Relaxed structures from a DFT study of W on Si's site at the perfect 60° dislocation in Si (Fd-3m)

They can include metastable forms and reference structures, such as a clean host or a free molecule. Learned potentials proposed many of the starting structures, and made any amorphous part.

The defect in the dipole's cell (Si575W, charge +1, net moment 1 μB), relaxed in r2SCAN:
576
Lattice="18.2425 -18.9558 -1.0481 21.6862 18.9558 0.6063 0 0 15.3992" pbc="T T T"
Si 26.047 0.474 -0.152
Si 17.629 -2.761 -0.061
Si 23.886 -0.388 -0.148
Si 19.813 -16.203 0.01
Si 22.101 -15.404 0.022
Si 15.478 -3.597 0.006
Si 22.12 -3.552 -0.031
Si 24.332 -2.731 -0.006
Si 15.466 -15.424 0.074
Si 15.633 -13.071 0.137
Si 22.27 -13.035 0.071
Si 24.545 -12.274 0.111
Si 17.842 -12.246 0.089
Si 17.893 -9.885 0.107
Si 24.592 -9.879 0.108
Si 20.105 -9.081 0.082
Si 13.496 -6.834 0.144
Si 20.055 -6.716 0.051
Si 26.836 -6.658 0.122
Si 15.64 -5.951 0.086
Si 22.268 -5.919 0.05
Si 29.061 -3.331 0.144
Si 11.297 -3.174 0.142
Si 13.534 -9.155 0.173
Si 26.848 -9.083 0.167
Si 29.089 -5.785 0.184
Si 11.332 -9.896 0.338
Si 10.889 -0.926 0.331
Si 31.475 -2.677 0.365
Si 9.128 -6.139 0.48
Si 38.77 -0.426 0.517
Si 32.014 -0.341 0.515
Si 6.913 -6.781 0.6
Si 9.142 -3.854 0.587
Si 34.367 0.45 0.585
W 29.459 0.384 0.705
Si 34.913 2.769 0.742
Si 4.984 -2.749 0.754
Si 30.786 3.792 0.875
Si 33.01 6.747 0.876
Si 5.425 -0.413 0.97
Si 7.702 0.308 1.04
Si 1.127 0.411 0.974
Si 30.79 6.091 0.989
Si 8.397 2.617 1.133
Si 28.6 9.87 1.133
Si 28.754 2.709 1.173
Si 10.841 3.286 1.341
Si 10.841 5.739 1.296
Si 26.461 6.788 1.311
Si 13.087 9.054 1.314
Si 26.41 9.114 1.291
Si 24.303 13.06 1.344
Si 17.68 5.91 1.429
Si 24.31 5.929 1.381
Si 13.095 6.629 1.358
Si 19.892 6.707 1.424
Si 19.839 9.07 1.396
Si 15.342 9.857 1.373
Si 22.05 9.873 1.369
Si 22.096 12.233 1.392
Si 15.388 12.252 1.373
Si 17.66 13.018 1.413
Si 24.453 15.413 1.417
Si 15.626 2.723 1.493
Si 22.326 2.748 1.532
Si 17.835 3.545 1.511
Si 24.48 3.577 1.462
Si 17.819 15.388 1.467
Si 20.106 16.185 1.477
Si 13.977 -0.458 1.673
Si 20.55 -0.412 1.726
Si 16.117 0.387 1.662
Si 22.728 0.407 1.738
Si 27.364 -0.245 1.824
Si 18.751 -15.398 1.945
Si 18.762 -3.564 1.879
Si 14.377 -2.808 1.925
Si 20.947 -2.759 1.869
Si 16.511 -16.236 1.972
Si 18.928 -13.037 2.003
Si 21.168 -12.237 1.997
Si 21.222 -9.868 2.006
Si 16.802 -9.087 2.036
Si 23.46 -9.08 2.024
Si 16.743 -6.736 2.011
Si 23.425 -6.698 1.987
Si 18.927 -5.923 1.967
Si 25.662 -5.883 2.027
Si 12.362 -3.905 2.046
Si 25.553 -3.494 1.952
Si 27.805 -2.614 2.027
Si 14.587 -12.24 2.071
Si 14.618 -9.908 2.096
Si 27.973 -9.927 2.112
Si 30.227 -6.629 2.139
Si 12.433 -6.188 2.121
Si 32.515 -5.887 2.245
Si 10.235 -9.168 2.3
Si 32.628 -3.499 2.295
Si 34.971 -2.76 2.349
Si 10.229 -6.866 2.363
Si 35.453 -0.424 2.448
Si 5.864 -5.963 2.547
Si 8.121 -2.95 2.546
Si 37.738 0.386 2.452
Si 31.046 0.853 2.514
Si 5.934 -3.636 2.647
Si 33.977 3.66 2.701
Si 10.842 -0.895 2.777
Si 31.765 3.044 2.809
Si 34.067 5.981 2.784
Si 2.174 -0.4 2.899
Si 4.465 0.404 2.937
Si 8.562 -0.669 2.96
Si 4.947 2.74 2.994
Si 29.719 6.816 2.959
Si 29.697 9.121 3.024
Si 7.296 3.462 3.06
Si 7.418 5.853 3.093
Si 27.746 3.557 3.19
Si 27.596 5.923 3.163
Si 9.708 6.594 3.197
Si 11.963 9.894 3.221
Si 25.318 9.92 3.207
Si 12.15 2.622 3.321
Si 14.288 5.873 3.304
Si 16.523 6.689 3.341
Si 23.199 6.722 3.303
Si 16.483 9.069 3.307
Si 23.142 9.077 3.284
Si 18.721 9.858 3.321
Si 18.771 12.227 3.335
Si 25.348 12.25 3.251
Si 21.011 13.026 3.327
Si 25.598 2.787 3.393
Si 14.398 3.491 3.382
Si 21.185 3.556 3.435
Si 21.014 5.915 3.353
Si 21.181 15.387 3.39
Si 23.425 16.217 3.369
Si 12.691 0.304 3.501
Si 19.001 2.747 3.455
Si 17.227 -0.422 3.629
Si 19.392 0.401 3.62
Si 23.943 -0.399 3.676
Si 26.112 0.479 3.683
Si 22.111 -3.556 3.816
Si 17.639 -2.764 3.794
Si 24.327 -2.745 3.842
Si 19.814 -16.2 3.86
Si 15.477 -15.422 3.91
Si 22.098 -15.397 3.87
Si 22.27 -13.03 3.92
Si 17.846 -12.246 3.937
Si 20.104 -9.083 3.93
Si 20.053 -6.718 3.897
Si 15.644 -5.951 3.941
Si 22.266 -5.923 3.898
Si 15.491 -3.597 3.851
Si 11.218 -2.997 3.855
Si 15.636 -13.068 3.974
Si 24.545 -12.269 3.959
Si 17.892 -9.886 3.955
Si 24.593 -9.876 3.957
Si 26.849 -9.081 4.017
Si 13.515 -6.862 4.049
Si 26.841 -6.656 3.974
Si 29.094 -5.775 4.039
Si 29.089 -3.328 3.996
Si 13.548 -9.171 4.054
Si 11.341 -9.888 4.198
Si 31.505 -2.642 4.202
Si 9.135 -6.098 4.315
Si 32.109 -0.312 4.255
Si 6.921 -6.761 4.438
Si 9.133 -3.799 4.409
Si 38.778 -0.43 4.367
Si 34.43 0.421 4.366
Si 5.009 -2.749 4.62
Si 34.939 2.746 4.577
Si 33.02 6.763 4.744
Si 1.114 0.415 4.816
Si 30.788 3.834 4.807
Si 5.523 -0.424 4.86
Si 30.802 6.124 4.869
Si 7.87 0.289 4.977
Si 8.43 2.624 4.994
Si 28.603 9.885 4.97
Si 26.46 6.791 5.057
Si 26.412 9.117 5.088
Si 10.857 3.294 5.2
Si 10.848 5.744 5.15
Si 24.311 5.934 5.218
Si 13.1 6.631 5.21
Si 13.09 9.056 5.166
Si 19.838 9.071 5.246
Si 15.345 9.857 5.225
Si 22.051 9.875 5.217
Si 22.097 12.236 5.243
Si 15.391 12.251 5.227
Si 24.307 13.06 5.198
Si 15.616 2.725 5.339
Si 28.713 2.948 5.252
Si 24.468 3.582 5.301
Si 17.677 5.907 5.279
Si 19.89 6.706 5.274
Si 17.663 13.016 5.263
Si 17.824 15.383 5.315
Si 24.467 15.415 5.278
Si 20.107 16.183 5.324
Si 22.318 2.749 5.366
Si 17.832 3.54 5.359
Si 13.846 -0.5 5.496
Si 16.014 0.377 5.496
Si 22.728 0.407 5.543
Si 20.561 -0.414 5.553
Si 18.764 -3.569 5.733
Si 20.947 -2.761 5.719
Si 27.258 -0.33 5.679
Si 16.511 -16.231 5.819
Si 18.753 -15.401 5.798
Si 21.167 -12.24 5.849
Si 23.417 -6.707 5.837
Si 18.934 -5.927 5.818
Si 12.291 -3.73 5.81
Si 25.541 -3.514 5.799
Si 14.38 -2.808 5.762
Si 18.928 -13.04 5.853
Si 14.601 -12.265 5.925
Si 21.218 -9.872 5.857
Si 16.806 -9.09 5.887
Si 23.457 -9.087 5.874
Si 16.75 -6.736 5.862
Si 12.388 -6.054 5.938
Si 25.652 -5.896 5.877
Si 27.789 -2.649 5.864
Si 14.634 -9.94 5.955
Si 27.975 -9.922 5.962
Si 30.231 -6.623 5.99
Si 10.241 -9.133 6.145
Si 32.517 -5.873 6.094
Si 32.64 -3.48 6.134
Si 10.222 -6.832 6.205
Si 34.984 -2.758 6.199
Si 35.469 -0.423 6.283
Si 37.749 0.387 6.301
Si 31.384 0.662 6.253
Si 5.881 -5.96 6.4
Si 8.182 -2.95 6.418
Si 29.104 0.879 6.39
Si 5.978 -3.629 6.51
Si 34.009 3.638 6.54
Si 31.826 2.946 6.636
Si 34.082 5.963 6.632
Si 2.149 -0.398 6.732
Si 4.423 0.415 6.748
Si 4.945 2.745 6.836
Si 29.705 6.87 6.814
Si 8.761 -0.725 6.918
Si 7.295 3.477 6.901
Si 7.417 5.863 6.939
Si 29.7 9.167 6.874
Si 27.507 6.164 7.017
Si 9.708 6.6 7.046
Si 25.335 9.895 7.044
Si 27.57 3.88 7.052
Si 23.207 6.728 7.147
Si 23.147 9.081 7.132
Si 11.965 9.899 7.072
Si 25.365 12.236 7.094
Si 12.155 2.593 7.181
Si 25.559 2.789 7.236
Si 14.398 3.482 7.236
Si 14.286 5.867 7.157
Si 21.022 5.914 7.2
Si 16.521 6.685 7.192
Si 16.482 9.066 7.158
Si 18.72 9.856 7.172
Si 18.769 12.225 7.187
Si 21.008 13.024 7.178
Si 21.172 15.385 7.239
Si 23.41 16.218 7.213
Si 19.003 2.748 7.302
Si 21.189 3.554 7.281
Si 17.226 -0.417 7.443
Si 12.755 0.28 7.426
Si 19.404 0.401 7.448
Si 23.825 -0.406 7.515
Si 25.962 0.441 7.496
Si 17.63 -2.759 7.638
Si 19.82 -16.204 7.713
Si 22.105 -15.404 7.724
Si 20.05 -6.721 7.75
Si 22.262 -5.926 7.748
Si 15.48 -3.592 7.705
Si 22.107 -3.561 7.665
Si 24.314 -2.742 7.685
Si 15.486 -15.427 7.769
Si 15.642 -13.075 7.834
Si 22.273 -13.035 7.772
Si 24.547 -12.273 7.812
Si 17.847 -12.247 7.789
Si 17.893 -9.887 7.806
Si 24.594 -9.878 7.809
Si 20.104 -9.084 7.781
Si 13.502 -6.823 7.843
Si 26.843 -6.654 7.823
Si 15.645 -5.944 7.785
Si 29.094 -3.313 7.842
Si 11.297 -3.17 7.842
Si 13.545 -9.14 7.873
Si 26.85 -9.079 7.868
Si 29.096 -5.766 7.888
Si 11.346 -9.868 8.039
Si 10.888 -0.923 8.031
Si 31.53 -2.634 8.057
Si 9.128 -6.134 8.179
Si 38.779 -0.427 8.231
Si 32.226 -0.326 8.177
Si 34.496 0.403 8.239
Si 6.913 -6.774 8.301
Si 9.142 -3.85 8.286
Si 34.955 2.738 8.429
Si 4.982 -2.75 8.454
Si 30.804 3.856 8.583
Si 33.032 6.783 8.576
Si 5.418 -0.413 8.671
Si 7.697 0.308 8.74
Si 1.131 0.41 8.682
Si 30.818 6.142 8.689
Si 29.042 0.919 8.838
Si 8.395 2.616 8.833
Si 28.597 9.878 8.835
Si 28.643 3.172 8.951
Si 10.841 3.286 9.041
Si 10.841 5.739 8.996
Si 26.428 6.842 8.98
Si 13.089 9.054 9.015
Si 26.394 9.153 8.978
Si 24.306 13.052 9.038
Si 24.452 3.585 9.149
Si 17.684 5.912 9.128
Si 24.296 5.939 9.077
Si 13.096 6.629 9.059
Si 19.897 6.707 9.122
Si 19.841 9.072 9.096
Si 15.344 9.859 9.074
Si 22.053 9.875 9.066
Si 22.095 12.235 9.092
Si 15.39 12.254 9.075
Si 17.663 13.018 9.116
Si 24.451 15.408 9.116
Si 15.632 2.725 9.193
Si 22.306 2.749 9.227
Si 17.842 3.546 9.211
Si 17.826 15.387 9.172
Si 20.11 16.185 9.18
Si 13.981 -0.454 9.374
Si 20.54 -0.412 9.424
Si 27.186 -0.296 9.441
Si 16.124 0.389 9.364
Si 22.714 0.408 9.426
Si 18.756 -15.4 9.648
Si 18.759 -3.565 9.579
Si 25.542 -3.501 9.642
Si 14.38 -2.803 9.626
Si 20.943 -2.759 9.567
Si 16.521 -16.238 9.672
Si 18.93 -13.038 9.703
Si 21.168 -12.238 9.697
Si 21.22 -9.87 9.706
Si 16.801 -9.092 9.735
Si 23.458 -9.082 9.723
Si 16.741 -6.738 9.711
Si 23.42 -6.702 9.685
Si 18.926 -5.925 9.667
Si 25.654 -5.886 9.723
Si 12.365 -3.897 9.746
Si 27.781 -2.611 9.696
Si 14.584 -12.252 9.765
Si 14.617 -9.915 9.793
Si 27.973 -9.926 9.811
Si 30.227 -6.627 9.837
Si 12.438 -6.179 9.821
Si 32.515 -5.884 9.948
Si 10.242 -9.149 10
Si 32.631 -3.496 9.988
Si 31.146 0.721 9.984
Si 10.232 -6.851 10.063
Si 34.973 -2.762 10.057
Si 5.863 -5.96 10.249
Si 8.121 -2.949 10.247
Si 35.465 -0.429 10.17
Si 37.743 0.383 10.174
Si 5.933 -3.634 10.348
Si 31.765 2.945 10.445
Si 33.965 3.627 10.363
Si 10.843 -0.892 10.476
Si 34.065 5.958 10.469
Si 2.166 -0.403 10.611
Si 4.46 0.403 10.643
Si 8.563 -0.668 10.66
Si 4.945 2.739 10.698
Si 29.725 6.839 10.662
Si 29.704 9.142 10.728
Si 7.294 3.461 10.761
Si 7.418 5.853 10.794
Si 27.596 3.8 10.92
Si 27.538 6.109 10.886
Si 9.708 6.594 10.897
Si 11.962 9.895 10.921
Si 25.315 9.925 10.916
Si 12.152 2.623 11.021
Si 14.29 5.873 11.004
Si 16.525 6.69 11.041
Si 23.197 6.727 11.006
Si 16.485 9.071 11.008
Si 23.14 9.081 10.987
Si 18.723 9.859 11.023
Si 18.771 12.229 11.039
Si 25.346 12.253 10.955
Si 21.012 13.027 11.031
Si 25.548 2.8 11.09
Si 14.402 3.491 11.082
Si 21.188 3.557 11.143
Si 21.014 5.915 11.056
Si 21.179 15.389 11.097
Si 23.425 16.212 11.073
Si 12.692 0.306 11.201
Si 19.004 2.748 11.161
Si 17.235 -0.419 11.334
Si 19.402 0.403 11.329
Si 26.074 0.491 11.35
Si 23.914 -0.388 11.376
Si 22.11 -3.552 11.514
Si 17.643 -2.762 11.496
Si 24.325 -2.735 11.534
Si 19.809 -16.202 11.566
Si 15.469 -15.428 11.6
Si 22.095 -15.398 11.575
Si 22.268 -13.031 11.621
Si 17.842 -12.248 11.636
Si 20.103 -9.082 11.63
Si 20.052 -6.717 11.597
Si 15.648 -5.947 11.641
Si 22.266 -5.92 11.597
Si 15.495 -3.594 11.552
Si 11.219 -2.993 11.556
Si 15.631 -13.072 11.672
Si 24.543 -12.27 11.659
Si 17.891 -9.887 11.654
Si 24.591 -9.877 11.656
Si 26.847 -9.082 11.716
Si 13.519 -6.857 11.748
Si 26.835 -6.657 11.67
Si 29.084 -5.775 11.732
Si 29.069 -3.326 11.675
Si 13.556 -9.165 11.751
Si 11.35 -9.877 11.893
Si 31.476 -2.657 11.894
Si 31.985 -0.317 11.94
Si 9.137 -6.094 12.017
Si 6.923 -6.754 12.141
Si 9.134 -3.795 12.111
Si 38.756 -0.427 12.096
Si 34.346 0.422 12.057
Si 5.009 -2.749 12.322
Si 34.928 2.738 12.252
Si 30.86 3.834 12.446
Si 33.038 6.776 12.427
Si 1.1 0.415 12.533
Si 5.525 -0.424 12.561
Si 30.829 6.127 12.553
Si 7.872 0.288 12.677
Si 8.43 2.623 12.694
Si 28.603 9.893 12.677
Si 28.708 3.186 12.836
Si 10.848 5.744 12.849
Si 26.439 6.84 12.821
Si 26.403 9.155 12.821
Si 10.857 3.294 12.899
Si 24.305 5.943 12.927
Si 13.1 6.63 12.909
Si 13.09 9.054 12.864
Si 19.839 9.07 12.949
Si 15.344 9.858 12.926
Si 22.051 9.874 12.921
Si 22.097 12.235 12.945
Si 15.389 12.252 12.927
Si 24.308 13.056 12.906
Si 15.617 2.724 13.041
Si 24.468 3.591 13.019
Si 17.678 5.907 12.981
Si 19.892 6.704 12.978
Si 17.66 13.019 12.969
Si 17.814 15.388 13.027
Si 24.468 15.412 12.982
Si 20.099 16.184 13.033
Si 22.321 2.753 13.084
Si 17.833 3.539 13.063
Si 13.847 -0.501 13.197
Si 16.015 0.377 13.198
Si 20.577 -0.408 13.27
Si 22.75 0.415 13.272
Si 18.769 -3.566 13.435
Si 20.954 -2.756 13.422
Si 27.214 -0.308 13.353
Si 16.485 -16.231 13.521
Si 18.737 -15.403 13.5
Si 21.164 -12.24 13.549
Si 23.42 -6.699 13.536
Si 18.936 -5.924 13.519
Si 12.292 -3.731 13.51
Si 25.543 -3.495 13.494
Si 14.381 -2.808 13.463
Si 18.921 -13.041 13.553
Si 14.6 -12.264 13.622
Si 21.218 -9.87 13.557
Si 16.806 -9.088 13.587
Si 23.458 -9.082 13.573
Si 16.751 -6.734 13.562
Si 12.389 -6.056 13.638
Si 25.656 -5.884 13.575
Si 27.794 -2.626 13.552
Si 14.634 -9.939 13.654
Si 27.973 -9.924 13.66
Si 30.224 -6.628 13.682
Si 10.245 -9.137 13.843
Si 32.507 -5.878 13.795
Si 32.613 -3.483 13.829
Si 28.993 1.12 13.807
Si 10.223 -6.835 13.905
Si 34.952 -2.752 13.908
Si 35.352 -0.403 14.005
Si 37.682 0.393 14.021
Si 31.3 0.704 13.963
Si 5.881 -5.959 14.103
Si 8.183 -2.95 14.12
Si 5.979 -3.629 14.211
Si 34.019 3.645 14.212
Si 31.837 2.965 14.328
Si 34.078 5.968 14.324
Si 2.155 -0.399 14.433
Si 4.427 0.415 14.449
Si 4.946 2.745 14.537
Si 29.72 6.86 14.506
Si 8.764 -0.726 14.617
Si 7.295 3.477 14.601
Si 7.416 5.863 14.638
Si 29.706 9.159 14.571
Si 27.533 6.132 14.74
Si 9.707 6.599 14.745
Si 27.653 3.837 14.834
Si 23.147 9.08 14.838
Si 11.962 9.895 14.769
Si 25.333 9.9 14.777
Si 25.365 12.24 14.81
Si 12.153 2.592 14.88
Si 25.6 2.806 14.94
Si 14.396 3.481 14.936
Si 14.285 5.866 14.856
Si 21.021 5.913 14.907
Si 16.519 6.684 14.892
Si 23.207 6.727 14.86
Si 16.481 9.064 14.857
Si 18.719 9.854 14.873
Si 18.768 12.223 14.887
Si 21.007 13.023 14.879
Si 21.174 15.383 14.94
Si 23.412 16.218 14.914
Si 19.004 2.747 15.008
Si 21.19 3.553 14.994
Si 17.226 -0.419 15.145
Si 12.753 0.278 15.125
Si 19.404 0.4 15.155
